Calculated properties

| Compound | Case | Theory | Remark | Result |
|---|---|---|---|---|
| AlN(10-10), with one OH on each top Al and one H on each top N, after adsorbing 6.5 HCl per nm² | 0.93 nm² cell | RPBE//r2SCAN+rVV10 | a rebuilt layer, which a real surface needn't reach; the starting surface has a lower form | modification-induced vacuum level shift, measured against the potential deep inside the slab -0.80 eV |
| GaEt3 adsorbed on 4H-SiC(0001), with one H on each top Si atom | associative (non-dissociative) adsorption at 1.02 nm⁻² | rev-vdW-DF2//r2SCAN+rVV10 | not checked against measurements | ΔE_ads (negative means binding) -0.56 eV |
| MFM capacitor at V = 0 (film: Pca21 Hf0.5Zr0.5O2 (001), both electrodes: IrO2 (100) with O termination) | 8 cation planes thick, ordered alloy, rutile IrO2 strained to fit the film, abrupt single-domain model, polarization counted from cubic fluorite, with 1/2 N added for each outermost cation at its top interface, polarized toward the top interface | HSE06 band edges on the r2SCAN+rVV10 line-up | this method missed its lab check | electron injection barrier at the electrode from which the polarization points away 3.97 eV; electron Schottky barrier height with polarization pointing toward the interface 3.15 eV; hole barrier height for polarization directed away from the interface 1.75 eV; depth of the valence-band maximum below the electrode Fermi level (P toward the interface) 2.57 eV |
| encounter complex of the gas-phase protolysis WOCl4 + CH3C(O)OH → WO(CH3C(O)O)Cl3 + HCl | singlet spin state | ωB97X-D3(BJ) | - | W–Cl distance (bond broken in the reaction) 2.37 Å; W–Cl Mayer BO (bond cleaved in the reaction) 0.88; H–O distance (bond broken in the reaction) 0.99 Å; H–O Mayer BO (bond cleaved in the reaction) 0.89; W-O internuclear distance for the bond formed in going from reactants to products 2.31 Å; tungsten-oxygen bond order from Mayer analysis for the bond that the reaction forms 0.29 |
| bixbyite In2O3 | O–Ga defect pair (O(i)–Ga(In)), charge +1, spin 1/2, on the In site with 6 O at a mean 2.19 Å, about C1 symmetry, nucleus: O with 1 O at 1.32 Å and 2 In at 2.23 Å, 1.32 Å from the atom with the most spin | r2SCAN on HSE06 geometries | in a test radical the isotropic part was over 25% off the all-electron value | ¹⁷O Fermi contact term -47.9 MHz; axial component of the ¹⁷O hyperfine tensor, (A∥ − A_iso)/2 -61.8 MHz |
| a-InGaZnO4 (cooling rate 270 K/ps) | In atom (neighbours O at 2.04, 2.07, 2.10, 2.19 and 2.45 Å; nearest metal Zn at 2.87 Å; 6.17 Å from the defect) at an O vacancy holding one H (charge 0; as H on metal; the missing O was bonded to 2 In and 1 Zn; nearest metals In at 2.0 Å, Zn at 2.1 Å, In at 2.6 Å, Ga at 3.2 Å and Ga at 3.3 Å) | LAK on r2SCAN geometries | not checked against measurements; a learned potential made the glass; it may ionize in a larger cell; the isotropic part lacks core polarization; this form is never the stable one in HSE06 | ¹¹⁵In isotropic hyperfine coupling constant 177 MHz; ¹¹⁵In hyperfine interaction along the principal axis of weakest coupling 174 MHz; principal value of A(¹¹⁵In) with the second-largest magnitude 174 MHz; principal ¹¹⁵In hyperfine coupling constant of greatest magnitude 183 MHz |
| clean InAs(110) | reaction Zn(C2H5)2(g) → ZnC2H5* + C2H5* (dissociative adsorption; ZnC2H5 goes to the As atom and C2H5 to the In atom) at two bonded surface atoms (bare In and bare As), 1.57 nm² cell | transition-state theory on rev-vdW-DF2//r2SCAN+rVV10 | r2SCAN+rVV10 missed its lab check on barriers | log10 of the rate constant in s⁻¹ from the adsorbed state at 400 °C 9.1; log10 of the rate constant in s⁻¹ from the adsorbed state at 550 °C 9.7; log10 of the rate constant in s⁻¹ from the adsorbed state at 700 °C 10.1 |
| diamond (C) | Al–Al defect pair (AlC–AlC), charge +1, spin 1/2, about Cs symmetry, nucleus: C with 3 C at 1.50 to 1.53 Å and 1 Al at 1.86 Å, 2.8 Å from the atom with the most spin, mean of 2 alike | HSE06 | - | principal ¹³C hyperfine coupling constant of smallest magnitude 8.37 MHz; principal ¹³C hyperfine coupling constant of intermediate magnitude 8.68 MHz; ¹³C hyperfine tensor eigenvalue with the largest absolute value 35.2 MHz; core-polarization contribution to the ¹³C isotropic hyperfine coupling constant -9.62 MHz |
| α-Al2O3 (0001) (hydroxylated, bridging OH: 15.3 nm⁻²) | C atom (bonded to 3 H and C; one of 2 alike) of intact adsorbed Mg(EtCp)2, coverage = 0.73/nm2 | r2SCAN+rVV10 | partly dissociated, with a bond stretched by over 18% | shortest C–H bond length 1.09 Å; longest C-H bond distance 1.10 Å; bond length d(C-C) 1.53 Å; vertical position with respect to the top non-H surface atom prior to adsorption 3.4 Å |
| elementary step N2O(ad) → NO(ad) + N(ad) on acac-modified Ir(111) (ligand density 3.1 nm⁻²) | 1.61 nm² cell, acac: acetylacetonate | RPBE//rev-vdW-DF2 | the layer has a lower arrangement that the search missed; the barrier may be far too high, as the path may not begin at the reactant's lowest pose; the search may have missed a lower arrangement of the layer; the clean surface's cell may differ in width | transition-state energy relative to that on the clean surface, both referenced to the gas phase 0.77 eV |
| defect complex of an oxygen vacancy and an added sulfur atom near the a-Al2O3/a-InGaZn4O7 heterointerface | within non-crystalline Al2O3, 0.1 Å from interface no. 1 | HSE06 | one site in one model; the defect moves or rebonds away from this site; its depth differs with its charge | net spin moment, q = +6 0.00 Bohr magnetons; nearest-neighbor distance of the S atom, to O, charge state +6 1.475 Å; IAO partial charge on S (charge state +6) 1.67 e |
| gas-phase dissociation Mo(NtBu)Me → MoMe + NtBu | - | CCSD(T)//ωB97X-D3(BJ) | not checked against measurements; some of this molecule's thresholds have a large triples correction | 0 K bond dissociation energy 4.47 eV |